Calculated properties

optB88-vdW run on In₂BP₃ (Imm2) finished: computed minimum direct band gap = 0.580 eV
DFT-HSE06 run on Al3PAs2 (P63mc), -3% uniaxial strain along [1-100] finished: computed minimum direct band gap = 2.637 eV